First-principles data

Formula & Symmetry & System & Method & Lowest optical phonon frequency at Γ (imaginary shown as negative) [cm^-1] \\
\hline
ordered Ba$_{0.5}$Ca$_{0.5}$S & R-3m & -0.8% (0001) biaxial strain & r2SCAN meta-GGA & 107.4 \\
Ag$_{3}$Pd & I4/mmm & - & r2SCAN meta-GGA & 117.9 \\
ordered In$_{0.8}$Ga$_{0.2}$P$_{0.4}$Sb$_{0.6}$ & R3m & +2.4% (0001) biaxial strain & r2SCAN meta-GGA & 28.94 \\
Cu2ZnSnS2Se2 & C2 & - & r2SCAN meta-GGA & 64.44 \\